* Ir2ZrIn [I4/mmm]: PBEsol + spin-orbit coupling phonon energy below which half of the resistivity at 77 K lies 12 meV
* VWMo2 [Fm-3m]: PBEsol + spin-orbit coupling phonon energy below which half of the resistivity at 77 K lies 23 meV
* YRh<sub>4</sub>B<sub>4</sub> [P4<sub>2</sub>/nmc]: r²SCAN phonon energy below which half of the resistivity at 77 K lies 13 meV
* Ni<sub>5</sub>Ge<sub>3</sub> [C2/c]: GGA-PBEsol phonon energy below which half of the resistivity at 77 K lies 10 meV
* TaW [Cm]: PBEsol + spin-orbit coupling phonon energy below which half of the resistivity at 77 K lies 17 meV
* Mg<sub>2</sub>RhAu [P4/mmm]: PBEsol + spin-orbit coupling phonon energy below which half of the resistivity at 77 K lies 8.6 meV
* ZrAgSn<sub>2</sub> [P4/nmm]: PBEsol + spin-orbit coupling phonon energy below which half of the resistivity at 77 K lies 13 meV
* TmCuAs<sub>2</sub> [P4/nmm]: r²SCAN phonon energy below which half of the resistivity at 77 K lies 11 meV